We ran DFT (PBE) on the (110) surface of Pb3Se2Te (I4/mmm, #139) (6.2 Å film) and found that its electron affinity (EA) is 3.3 eV. When the (010) surface of AgAlSSe (Cc, #9) (12.5 Å film) is calculated with DFT (PBE), the electron affinity (EA) is 4.1 eV. When the (100) surface of Sc2AlN3 (scandium aluminum nitride) (Cmc2_1, #36) (16.0 Å film) is calculated with PW91, the electron affinity (EA) is 1.8 eV. When the (11-20) surface of Al2CS (R3m, #160) (13.8 Å film) is calculated with r2SCAN meta-GGA, the electron affinity (EA) is 3.6 eV. We ran vdW-DF2 on a two-dimensional (2D) nanosheet of Ni3Cl5Br (Cm, #8) (2 layers) (remark: doubtful) and found that its electron affinity (EA) is 5.9 eV. When the (11-20) surface of NaSnP (sodium tin phosphide) (P6_3mc, #186) (7.7 Å film) is calculated with DFT (PBE), the electron affinity (EA) is 2.6 eV. We ran HSE06@PBE on a two-dimensional (2D) nanosheet of Sn4Se5S3 (Cm, #8) (3 layers) (remark: doubtful) and found that its electron affinity (EA) is 5.0 eV. When the (010) surface of monoclinic Cu2SnS3 (17.1 Å film) is calculated with DFT (PBE), the electron affinity (EA) is 4.8 eV.